Computed values

formula & symmetry & functional & formation energy [eV per atom] \\
\hline
LuZn & No. 221 & LDA & -0.34 \\